formula, space group, system, functional, remark, result
antiperovskite copper palladium nitride(110) surface, -, "outermost layer a half layer of Cu, subsurface PdCuN", r²SCAN, -, surface formation energy 1.68 J m⁻²
VCoP(210) surface, Pnma, "outermost layer P, subsurface V", r²SCAN, -, site-projected magnetic moment of the outermost V atoms 1.48 μ_B
Mn₂CoAl₃(100) surface, P4/mmm, "outermost layer a half layer of Mn₂Co, subsurface 3 Al", r²SCAN, -, average surface stress (fxx + fyy)/2 (positive in tension) 1.6 N/m
CdGeAsP, Cc, Al replacing Ge (Al_Ge), r2SCAN with HSE06 band edges, -, (0/-) thermodynamic transition level above the valence band edge 0.01 eV; (0/-) thermodynamic transition level below the conduction band edge 1.01 eV
MnCo₃Ga₂(001) surface, Cmmm, "outermost layer a half layer of MnGa₂, subsurface 3 Co", r²SCAN, -, outward shift δz of outer Mn atoms with respect to mid-slab -0.04 Å; outward shift δz of outer Ga atoms with respect to mid-slab -0.09 Å
TiRh₄Zn₂Al(101) surface, P4/mmm, "outermost layer 2 Zn, subsurface 2 Rh", r²SCAN, -, electron work function 4.31 eV
βII-lithium zinc silicate(120) surface, -, "outermost layer Li, subsurface O, Zn, a half layer of O and LiO, from the bulk band edges", HSE, -, E_vac − E_VBM 7.11 eV
holmium nickel borocarbide(101) surface, I4/mmm, "outermost layer Ni, subsurface B and, on the other side, outermost layer Ho, subsurface Ni", r²SCAN, -, surface energy γ̄ (mean of top and bottom surfaces) 2.44 J m⁻²; directionally averaged mean tensile surface stress f 0.9 N/m
MnGeI₄, C2/m, -, r2SCAN+U+rVV10, -, exfoliation energy per unit area 13.1 meV Å⁻²; exfoliation energy 66 meV/atom; monolayer ionization energy 6.01 eV
Ag₂In₂Te₃S, C2, "H interstitial (Hᵢ), at the chemical potential limit most favorable to the defect", r2SCAN+rVV10 with HSE06 band edges, further charges may be stable, formation energy at the VBM for charge state +1 0.80 eV; formation energy at the VBM for charge state -1 2.73 eV
Rb3Pr3P4S16, P-1, interstitial S, HSE, 4f levels left out, (2+/+) thermodynamic transition level above the valence band edge 0.45 eV; (2+/+) thermodynamic transition level below the conduction band edge 2.82 eV; (+/0) thermodynamic transition level above the valence band edge 0.47 eV; (+/0) thermodynamic transition level below the conduction band edge 2.80 eV; (0/2-) thermodynamic transition level above the valence band edge 2.90 eV; (0/2-) thermodynamic transition level below the conduction band edge 0.37 eV
BaAuP, P6₃/mmc, -, r2SCAN+rVV10, -, formation energy from the elements -1.04 eV/atom
LaSb₅O₁₂, R3̄m, "O monovacancy (V_O), lattice site 18h, frac. coords 0.13 0.87 0.72, in the growth limit where the defect forms most readily", r2SCAN with HSE06 band edges, further charges may be stable, formation energy at the VBM for charge state +2 -2.33 eV; formation energy at the VBM for charge state +1 -0.14 eV; formation energy at the VBM for charge state 0 1.41 eV; formation energy at the VBM for charge state -1 5.29 eV; formation energy at the VBM for charge state -2 9.75 eV
HoMnSi, Pnma, "(100) surface, ending in Si over Mn", r²SCAN, -, electron work function 4.46 eV
CrB-type YGe, Cmcm, dilute P solute, r²SCAN, it replaces Ge; with a chemical potential of -0.73 eV for the replaced atom, enthalpy of dissolution of the solute from its elemental form -1.40 eV
RuPS, P2₁/c, Br replacing S (Br_S), r2SCAN with HSE06 band edges, -, (+/0) thermodynamic transition level above the valence band edge 0.84 eV; (+/0) thermodynamic transition level below the conduction band edge 0.40 eV; (0/-) thermodynamic transition level above the valence band edge 1.11 eV; (0/-) thermodynamic transition level below the conduction band edge 0.13 eV
Sc4RhPt2Zn, R-3m, "(0001) surface, ending in half a plane of Zn over Sc", r²SCAN, -, average surface stress (fxx + fyy)/2 (positive in tension) 1.9 N/m
Sr₃CoIrO₆, C2/c, -, r2SCAN+U, -, nearest-neighbour Ir–O distance 2.00 Å; nearest-neighbour Co–O distance 2.07 Å; nearest-neighbour Sr–O distance 2.46 Å
LaSbS₂Br₂, P2₁/c, "Br monovacancy (V_Br), Wyckoff position 4e at (0.42, 0.12, 0.37)", r2SCAN+rVV10 with HSE06 band edges, further charges may be stable, number of unpaired electrons (q = +1) 0.00; number of unpaired electrons (q = 0) 1; number of unpaired electrons (q = -1) 0.00
gamma-silicon nitride, -, "Ti replacing Si (Ti_Si), 8a (0.12, 0.12, 0.12)", r2SCAN with HSE06 band edges, -, free-to-bound emission linewidth at 300 K (hole capture in charge state -1) 0.67 eV
copper germanate(112̄0) surface, R3̄, "outermost layer O, subsurface O and Ge", r²SCAN, -, site-projected magnetic moment of the outermost Cu atoms 0.55 μ_B
CaAgGe₂O₆(010) surface, C2/c, "outermost layer 2 O, subsurface Ag", r²SCAN, -, outward shift δz of outer O atoms with respect to mid-slab -0.09 Å
Y₂O₂(O₂), C2/m, "N replacing O (N_O), chemical potentials from equilibrium with the compound's decomposition products, position 4i, (x, y, z) = (0.41, 0, 0.56)", r2SCAN with HSE06 band edges, -, formation energy at the VBM for charge state +1 2.18 eV; formation energy at the VBM for charge state 0 4.31 eV; formation energy at the VBM for charge state -1 6.98 eV
Sb₂F₇(011) surface, P2₁/m, "outermost layer a half layer of F, subsurface a half layer of F and F", r2SCAN+rVV10, -, surface formation energy 0.27 J m⁻²